Simulation summary

r²SCAN on HSE06 geometries gives substitutional nitrogen on the oxygen site complexed with substitutional gallium on the zirconium site in monoclinic ZrO2 in P21/c, No. 14 (charge +3, spin 1/2, on the O site with 3 Zr at a mean 2.09 Å, about C1 symmetry, nucleus: Zr with 7 O at 2.03 to 2.43 Å, 3.44 Å from the atom with the most spin) (remark: the isotropic part lacks core polarization; in a test radical the isotropic part was over 25% off the all-electron value) a ⁹¹Zr dipolar hyperfine term T (A∥ = a_iso + 2T) of -1.15 MHz.
DD-PBE0 on HSE06 geometries gives substitutional tantalum on the hafnium site complexed with substitutional gallium on the hafnium site in ordered Hf0.5Zr0.5O2 in Pc, No. 7 (polar orthorhombic phase, Hf and Zr in alternate (001) planes, charge -1, spin 1/2, about C1 symmetry, nucleus: Zr with 7 O at 2.03 to 2.29 Å, 3.44 Å from the atom with the most spin) (remark: hardly checked against measurements for such a metal; the isotropic part lacks core polarization) a ⁹¹Zr dipolar hyperfine term T (A∥ = a_iso + 2T) of -0.51 MHz.